| compound | case | method | remark | result |
|---|---|---|---|---|
| [Ni(HO₂)(H₂O)₅]²⁺ complex in water | octahedral, quartet, ligand bound by 1 O, protonated at O; ligand, in any protonation state: peroxide | ωB97M-V/SMD//B3LYP-D4 with no outer waters | a ligand is largely a radical, so the oxidation state is only formal | HOMO energy -11.223 eV; LUMO energy (may be a diffuse state) -1.468 eV; continuum solvation energy -947.4 kJ/mol; dipole moment (about the center of mass) 9.61 D |
| SrF₂(111) | reaction Sr(CF3COO)* + F* → Sr vacancy + SrF(CF3COO)(g) at a top Sr atom (originally bonded to 7 F), lateral cell area of 1.29 nm² | ωB97M-V//r2SCAN+rVV10 | not checked against measurements | desorption energy of the etch product 6.41 eV |
| an O vacancy with added 2 F near the interface of amorphous Al2O3 on bixbyite In2O3(001) | 5.2 Å into the amorphous Al2O3 from interface 1 | DFT-HSE06 | one site in one model; a nearby site is lower; a lower state of another sort isn't counted; a lower structure may be missing; not checked against measurements | binding energy (positive if bound) relative to 2 separate atoms of interstitial F 5.2 Å into the amorphous Al2O3 (Fermi level at the VBM of bixbyite In2O3) 3.41 eV |
| gas-phase protolysis Ti(N(CH3)2)3Cp + HCOOH → Ti(N(CH3)2)3(HCOO) + CpH | - | ωB97X-D3(BJ) | - | Ti-O distance (new bond in the first product) 2.14 Å; Ti-O Mayer bond order (new bond in the first product) 0.92; Hirshfeld charge on the Ti in the first product 0.50 e; H-C distance (new bond in the second product) 1.11 Å; H-C Mayer bond order (new bond in the second product) 0.92 |
| amorphous In-Ga-Zn oxide (In:Ga:Zn = 1:2:1) | In atom (bonded to 6 O; 2.21 Å from the defect) at an O vacancy (charge +2; the missing O was bonded to 1 In, 2 Ga and 1 Zn; nearest metals In at 2.2 Å, Ga at 2.3 Å, Ga at 2.3 Å, Zn at 2.4 Å and Ga at 3.2 Å) | DFT-r2SCAN | not checked against measurements; a learned potential made the glass; includes a lasting rearrangement of the glass; without the cell's charged background, about 0.2 eV higher per unit of positive charge; with the core hole its sign may differ | initial-state In 1s binding-energy shift (relative to its element's mean in the defect-free film) 0.56 eV; initial-state In 1s binding-energy shift (relative to the same atom without the defect) -0.05 eV |
| isolated Mn adatom on Cu(110) under 3% biaxial compressive strain | - | RPBE | not checked against measurements | hopping diffusion barrier in the easiest direction 0.143 eV; hopping diffusion barrier in the second easiest direction 0.942 eV; barrier for exchange with a surface atom 0.101 eV |
| dried amorphous SiO2, with strained, exposed Si and 1.4 free OH per nm² | reaction O-H* + Si2Cl6 → O-Si(SiCl3)Cl2* + HCl (first ligand exchange; SiCl3 = trichlorosilyl), periodic cell with a 1.45 nm² cross section | transition-state theory on rev-vdW-DF2//r2SCAN+rVV10 | r2SCAN+rVV10 missed its lab check on barriers; may bind too strongly, as part of the slab is held; one patch of a glass that a learned potential made | log10 of the rate constant of crossing the barrier in s⁻¹ (from the adsorbed state, 100 °C) -0.1; log10 of the rate constant of crossing the barrier in s⁻¹ (from the adsorbed state, 200 °C) 2.2; log10 of the rate constant of crossing the barrier in s⁻¹ (from the adsorbed state, 300 °C) 3.8; log10 of the rate constant of crossing the barrier in s⁻¹ (from the adsorbed state, 400 °C) 4.9 |
| vacancy on the C site near the Al₂O₃-on-4H-SiC(0001) interface | 4H-SiC(0001̄) C face against Al₂O₃, interface 2, 5.9 Å into the 4H-SiC, 4 Si nearest neighbours | HISS | one site in one model; a metastable level in HSE06; the same calculation in HSE06 missed its lab check | transition level above valence band of 4H-SiC (0/-1) 3.28 eV; transition level above valence band of 4H-SiC (-1/-2) 3.19 eV |